Simulation summary

| Compound | Case | Method | Remark | Result |
|---|---|---|---|---|
| amorphous Ga-Zn-O with Ga:Zn = 5:1 | O atom (bonded to 3 Ga; 2.70 Å from the defect) at interstitial H (charge -1; as a hydroxyl; nearest metals Ga at 2.3 Å, Ga at 2.4 Å, Ga at 2.6 Å, Zn at 2.7 Å and Ga at 3.1 Å) | LAK on r²SCAN geometries | such values missed their lab check; a learned potential made the glass; metals trap two of the electrons | ¹⁷O quadrupole coupling C_Q (eQV_zz/h) 5.95 MHz |
| amorphous In-Ga-O with In:Ga = 3:1 | O atom (bonded to 4 In at 2.07 to 2.36 Å), defect-free, quenched sample 8 | LAK on r²SCAN geometries | such values missed their lab check; a learned potential made the glass | ¹⁷O quadrupole coupling C_Q (eQV_zz/h) -1.44 MHz |
| amorphous In-Zn-O with In:Zn = 1:2 | O atom (bonded to 2 In and 2 Zn; 2.94 Å from the defect) at an O vacancy (charge +2; the missing O was bonded to 2 In and 2 Zn; nearest metals Zn at 2.2 Å, In at 2.5 Å, Zn at 2.6 Å, In at 2.6 Å and Zn at 3.3 Å) | HSE06 on r²SCAN geometries | such values missed their lab check; a learned potential made the glass | ¹⁷O quadrupole coupling C_Q (eQV_zz/h) 2.58 MHz |
| amorphous In-Ga-Zn oxide (In:Ga:Zn = 1:2:1) | O atom (bonded to 3 Ga at 1.89 to 1.93 Å), defect-free, quenched sample 5 | LAK on r²SCAN geometries | such values missed their lab check; a learned potential made the glass | ¹⁷O quadrupole coupling C_Q (eQV_zz/h) 4.36 MHz |
| amorphous 3:1:1 indium-gallium-zinc oxide | O atom (bonded to 3 In and 1 Zn; 3.09 Å from the defect) at an O vacancy with one H 3.9 Å away (charge -1; as H on metal; the missing O was bonded to 2 In and 1 Zn; the metals nearest to the vacant site are Ga at 1.1 Å, Zn at 1.8 Å, Zn at 2.0 Å, In at 3.3 Å and Zn at 3.4 Å) | HSE06 on r²SCAN geometries | such values missed their lab check; a learned potential made the glass; it may ionize in a larger cell; metals trap two of the electrons, and in HSE06 such forms are almost never as stable as charge +1 | ¹⁷O quadrupole coupling C_Q (eQV_zz/h) 3.39 MHz |
| amorphous In-Ga-O with In:Ga = 1:2 | O atom (bonded to 1 In and 2 Ga at 1.85 to 2.10 Å), defect-free, quenched sample 6 | LAK on r²SCAN geometries | such values missed their lab check; a learned potential made the glass | ¹⁷O quadrupole coupling C_Q (eQV_zz/h) 3.81 MHz |
| amorphous In-Zn oxide (In:Zn = 1:5) | O atom (bonded to 2 In and 2 Zn; 3.36 Å from the defect) at interstitial H (charge -1; as a hydroxyl; nearest metals Zn at 2.4 Å, Zn at 2.4 Å, Zn at 2.7 Å, Zn at 2.7 Å and Zn at 3.0 Å) | r2SCAN meta-GGA | such values missed their lab check; a learned potential made the glass; it may ionize in a larger cell; metals trap two of the electrons, and in HSE06 such forms are almost never as stable as charge +1; includes a lasting rearrangement of the glass | ¹⁷O quadrupole coupling C_Q (eQV_zz/h) 1.62 MHz; electric-field-gradient (EFG) asymmetry η 0.65 |
| amorphous Ga-Zn-O with Ga:Zn = 1:1 | O atom (bonded to 1 Ga and 2 Zn; 2.97 Å from the defect) at an O vacancy holding one H (charge -1; as H on metal; the missing O was bonded to 2 Ga and 1 Zn; nearest metals Ga at 1.4 Å, Ga at 2.0 Å, Zn at 2.0 Å, Ga at 3.3 Å and Ga at 3.5 Å) | HSE06 on r²SCAN geometries | such values missed their lab check; a learned potential made the glass; metals trap two of the electrons; includes a lasting rearrangement of the glass | ¹⁷O quadrupole coupling C_Q (eQV_zz/h) -4.09 MHz |
| amorphous Ga-Zn-O with Ga:Zn = 1:2 | O atom (bonded to 4 Zn at 1.88 to 2.06 Å), defect-free, quenched sample 5 | LAK on r²SCAN geometries | such values missed their lab check; a learned potential made the glass; the sign means little, as η is near 1 | ¹⁷O quadrupole coupling C_Q (eQV_zz/h) -0.99 MHz |
| amorphous In-Zn-O with In:Zn = 1:3 | O atom (neighbours Zn at 2.06 Å (which has 3 O), In at 2.12 Å (5 O), In at 2.17 Å (5 O), In at 2.33 Å (6 O); 2.72 Å from the defect) at an O vacancy (charge 0; the missing O was bonded to 1 In and 3 Zn; nearest metals Zn at 1.6 Å, Zn at 1.8 Å, Zn at 1.8 Å, In at 2.6 Å and Zn at 3.1 Å) | r2SCAN meta-GGA | such values missed their lab check; a learned potential made the glass | ¹⁷O quadrupole coupling C_Q (eQV_zz/h) -3.73 MHz; electric-field-gradient (EFG) asymmetry η 0.42 |
| amorphous 1:4:1 indium-gallium-zinc oxide | O atom (bonded to 2 Ga and 2 Zn; 3.37 Å from the defect) at interstitial H (charge +1; as a hydroxyl; nearest metals Ga at 2.4 Å, Ga at 2.4 Å, Ga at 2.7 Å, In at 3.1 Å and Ga at 3.1 Å) | r2SCAN meta-GGA | such values missed their lab check; a learned potential made the glass | ¹⁷O quadrupole coupling C_Q (eQV_zz/h) 4.94 MHz; electric-field-gradient (EFG) asymmetry η 0.07 |
| amorphous In-Ga oxide (In:Ga = 1:1) | O atom (bonded to 1 In and 2 Ga at 1.80 to 2.18 Å), defect-free, quenched sample 6 | r²SCAN with semicore states | such values missed their lab check; a learned potential made the glass | ¹⁷O quadrupole coupling C_Q (eQV_zz/h) 5.27 MHz |
| InGaZnO₄ (amorphous) | O atom (bonded to 2 Ga and 1 Zn; 2.32 Å from the defect) at an O vacancy with one H 3.5 Å away (charge -1; as H on metal; the missing O was bonded to 3 In and 1 Ga; the metals nearest to the vacant site are In at 1.6 Å, In at 1.8 Å, In at 2.2 Å, Zn at 3.5 Å and Ga at 3.6 Å) | LAK on r²SCAN geometries | such values missed their lab check; a learned potential made the glass; metals trap two of the electrons, and in HSE06 such forms are almost never as stable as charge +1 | ¹⁷O quadrupole coupling C_Q (eQV_zz/h) 5.29 MHz |
| amorphous In-Ga-O with In:Ga = 2:1 | O atom (bonded to 2 In and 1 Ga; 3.63 Å from the defect) at an O vacancy holding two H (charge 0; as two H on metals; the missing O was bonded to 1 In and 2 Ga; nearest metals Ga at 1.9 Å, Ga at 2.0 Å, In at 2.5 Å, In at 3.1 Å and In at 3.3 Å) | r2SCAN meta-GGA | such values missed their lab check; a learned potential made the glass | ¹⁷O quadrupole coupling C_Q (eQV_zz/h) 5.84 MHz; electric-field-gradient (EFG) asymmetry η 0.22 |
| amorphous 1:1:2 indium-gallium-zinc oxide | O atom (bonded to 1 In, 1 Ga and 1 Zn; to 1 In, 1 Ga and 2 Zn without the defect; 3.33 Å from the defect) at interstitial H (charge -1; as H on metal; nearest metals Zn at 1.6 Å, Ga at 1.8 Å, Zn at 2.9 Å, Ga at 3.0 Å and Ga at 3.3 Å) | LAK on r²SCAN geometries | such values missed their lab check; a learned potential made the glass; usually not the lowest form at this charge; includes a lasting rearrangement of the glass | ¹⁷O quadrupole coupling C_Q (eQV_zz/h) 4.13 MHz |
| amorphous 2:1:2 indium-gallium-zinc oxide | O atom (bonded to 4 In at 2.10 to 2.29 Å), defect-free, quenched sample 5 | r²SCAN with semicore states | such values missed their lab check; a learned potential made the glass | ¹⁷O quadrupole coupling C_Q (eQV_zz/h) -2.81 MHz |
| amorphous 2:2:1 indium-gallium-zinc oxide | O atom (bonded to 2 In and 1 Ga; 2.66 Å from the defect) at interstitial H (charge -1; as a hydroxyl; nearest metals In at 2.6 Å, Ga at 2.7 Å, In at 2.8 Å, Ga at 2.8 Å and In at 2.8 Å) | LAK on r²SCAN geometries | such values missed their lab check; a learned potential made the glass; metals trap two of the electrons, and in HSE06 such forms are almost never as stable as charge +1; includes a lasting rearrangement of the glass | ¹⁷O quadrupole coupling C_Q (eQV_zz/h) -3.74 MHz |
| amorphous 2:3:1 indium-gallium-zinc oxide | O atom (bonded to 2 Ga and 1 Zn; 3.40 Å from the defect) at an O vacancy (charge 0; the missing O was bonded to 3 In and 1 Ga; nearest metals In at 1.7 Å, In at 2.3 Å, Ga at 2.5 Å, Ga at 2.8 Å and In at 2.8 Å) | r2SCAN meta-GGA | such values missed their lab check; a learned potential made the glass | ¹⁷O quadrupole coupling C_Q (eQV_zz/h) 5.46 MHz; electric-field-gradient (EFG) asymmetry η 0.69 |
| amorphous 4:1:1 indium-gallium-zinc oxide | O atom (bonded to 3 In and 1 Ga; 3.32 Å from the defect) at an O vacancy (charge 0; the missing O was bonded to 3 In; nearest metals In at 1.5 Å, In at 2.3 Å, In at 2.8 Å, In at 3.8 Å and In at 3.9 Å) | HSE06 on r²SCAN geometries | such values missed their lab check; a learned potential made the glass; includes a lasting rearrangement of the glass | ¹⁷O quadrupole coupling C_Q (eQV_zz/h) -3.28 MHz |
| amorphous In-Ga-Zn oxide (In:Ga:Zn = 5:1:6) | O atom (bonded to 2 In and 2 Zn at 1.92 to 2.52 Å), defect-free, quenched sample 7 | r²SCAN with semicore states | such values missed their lab check; a learned potential made the glass | ¹⁷O quadrupole coupling C_Q (eQV_zz/h) 3.58 MHz |
| amorphous In2O3 | O atom (bonded to 4 In at 2.08 to 2.28 Å) (the lower in coupling of 2 such), defect-free, quenched sample 7 | LAK on r²SCAN geometries | such values missed their lab check; a learned potential made the glass; the sign means little, as η is near 1 | ¹⁷O quadrupole coupling C_Q (eQV_zz/h) -1.96 MHz |
| amorphous 2:1:3 indium-gallium-zinc oxide | O atom (bonded to 1 In and 2 Ga; to 2 In and 2 Ga without the defect; 3.69 Å from the defect) at an O vacancy with one H 3.7 Å away (charge +1; as H on metal; the missing O was bonded to 3 In and 2 Zn; the metals nearest to the vacant site are Zn at 2.2 Å, In at 2.2 Å, In at 2.3 Å, In at 2.5 Å and Zn at 2.5 Å) | r2SCAN meta-GGA | such values missed their lab check; a learned potential made the glass; the sign means little, as η is near 1 | ¹⁷O quadrupole coupling C_Q (eQV_zz/h) -3.81 MHz; electric-field-gradient (EFG) asymmetry η 0.90 |
| amorphous Ga2O3 | O atom (neighbours Ga at 1.85 Å (which has 5 O), Ga at 1.87 Å (4 O), Ga at 1.95 Å (5 O); 2.57 Å from the defect) at an O vacancy holding one H (charge -1; as H on metal; the missing O was bonded to 3 Ga; nearest metals Ga at 1.7 Å, Ga at 1.7 Å, Ga at 2.0 Å, Ga at 3.3 Å and Ga at 3.3 Å) | r2SCAN meta-GGA | such values missed their lab check; a learned potential made the glass; metals trap two of the electrons | ¹⁷O quadrupole coupling C_Q (eQV_zz/h) 4.75 MHz; electric-field-gradient (EFG) asymmetry η 0.58 |
| amorphous Ga-Zn oxide (Ga:Zn = 2:1) | O atom (bonded to 2 Ga and 1 Zn; 3.77 Å from the defect) at interstitial H (charge -1; as a hydroxyl; nearest metals Zn at 2.3 Å, Ga at 2.4 Å, Ga at 2.5 Å, Zn at 2.6 Å and Ga at 3.3 Å) | HSE06 on r²SCAN geometries | such values missed their lab check; a learned potential made the glass; it may ionize in a larger cell; metals trap two of the electrons | ¹⁷O quadrupole coupling C_Q (eQV_zz/h) 5.18 MHz |